DFT results

HSE06 with spin-orbit coupling where it matters, over all directions predicts that Tl2CdSnS4 (I-42m) has a CBM effective mass of 0.45 m₀.
HSE gives langasite-type Zn<sub>3</sub>La<sub>3</sub>Ge<sub>2</sub>SbO<sub>14</sub> a magnetic moment of 0.0 Bohr magnetons per atom.
HSE predicts that Ga<sub>4</sub>GeSb<sub>2</sub>Te (I-42m) has a HSE06 lattice thermal conductivity in the a direction at room temperature from the phonon BTE of 13.47 W/(m K), a phononic thermal conductivity κ<sub>ph</sub> parallel to the crystallographic b axis at room temperature from the BTE at the HSE06 level of 13.47 W/(m K), a BTE-predicted c-direction phonon thermal conductivity κ<sub>ph</sub> at room temperature in HSE06 of 12.02 W/(m K), a phonon mean-free-path at a normalised accumulated thermal conductivity of 0.5 at room temperature (Peierls–Boltzmann equation, HSE06) of 126.4 nm, an isotopically pure mean κ<sub>L</sub> at room temperature (HSE06, BTE) of 13.27 W/(m K) and a four-phonon scattering fraction for heat-carrying phonons at room temperature (BTE, HSE06) of 10.5 %.
Boltzmann equation in r2SCAN+U predicts that Na2CoGeO4 (Pmn2_1) (remark: without scattering by spins) has a ratio of maximum to minimum directional lattice thermal conductivity at room temperature from the Boltzmann transport equation with r2SCAN+U of 2.23, a lowest directional κ<sub>L</sub> at room temperature (r2SCAN+U, phonon BTE) of 6.08 W/(m K) and an average lattice thermal conductivity at room temperature (r2SCAN+U) of 9.70 W/(m K).